[DFT-PBEsol] AuCuInGaSe4 in I-4: ρ = 6.558 g/cm^3, mean NN distance = 2.445 Å, unit cell dimension a = 5.810 Å, cell length c = 11.41 Å, mean Se–neighbor distance (4 nearest neighbors) = 2.505 Å
[DFT-PBEsol] Sr2CdSn3 in Cm: ρ = 6.127 g/cm^3, mean NN distance = 3.084 Å, unit cell dimension a = 11.87 Å, unit-cell parameter b = 4.863 Å, cell length c = 7.701 Å, β (conventional cell) = 128.3 °
[DFT-r2SCAN] InGaSbP in P4/nmm: ρ = 6.119 g/cm^3, mean NN distance = 2.690 Å, unit cell dimension a = 5.609 Å, cell length c = 5.819 Å, mean distance between the phosphorus site and the 10 closest atoms = 3.183 Å
[DFT-r2SCAN] Al3GaSe6 in Cm: ρ = 3.713 g/cm^3, mean NN distance = 2.374 Å, unit cell dimension a = 13.16 Å, unit-cell parameter b = 7.091 Å, cell length c = 7.110 Å, β (conventional cell) = 122.7 °